First-principles data

an O vacancy with added 2 F near the interface of amorphous Al2O3 on amorphous InGaZn4O7, 2.2 Å into the amorphous InGaZn4O7 from interface 1 by HISS (remark: one site in one model; shallow levels aren't counted) -> stable charge state across the a-InGaZn$_4$O$_7$ band gap 0.00 e
Ge-on-Zn substitutional defect near the amorphous HfO$_2$/amorphous InGaZn$_4$O$_7$ heterointerface, a-InGaZn$_4$O$_7$ side of interface 1, d = 2.3 Å by HSE06 (remark: one site in one model; shallow levels aren't counted) -> stable charge state across the a-InGaZn$_4$O$_7$ band gap 2 e